Computed values

compound	space group	case	functional	remark	result
O6Si2Sn	C2	in the GeSi2O6 lattice	r2SCAN0	-	calculated VBM–CBM gap 6.36 eV
GeMoSi3V	Amm2	-	PET-MAD-S 1.6 (machine-learned potential)	-	polycrystalline shear modulus in the Voigt-Reuss-Hill approximation 157.7 GPa; Hill-averaged Young's modulus 364.6 GPa
GeNi2Pd2Si3	Pm	-	PBE	-	ρ 7.209 g/cm^3; mean nearest-neighbour distance 2.360 Å; lattice parameter a 5.452 Å; lattice constant b 3.426 Å; unit cell dimension c 6.007 Å; conventional unit cell angle β 90.31 deg
Fe2MnNi3	P2/m	-	MEAM (force field)	-	lowest optical-branch frequency at the BZ center (negative for an imaginary mode) 59.93 cm⁻¹
CGeSiSn	R3m	under +3% shear between [1-100] and [11-20]	PBEsol	-	DOS near EF (about ±0.2 eV) 0.057 states/eV per atom; ΔE vs. the undeformed cell 3.508 meV per atom; shear stress component 2.005 GPa
Se2Sn3Te	P-3m1	-	SevenNet-0 (machine-learned potential)	without LO-TO splitting	highest phonon wavenumber at q = 0 (without LO–TO splitting) 161 cm⁻¹
Na6ZnSn2	C2/m	-	LDA	-	DOS near EF (about ±0.2 eV) 0.113 states/eV per atom
CoI2	-	sheet, on the lattice of FeI2	PBEsol	doubtful	DOS near EF (about ±0.2 eV) 0.984 states/eV per atom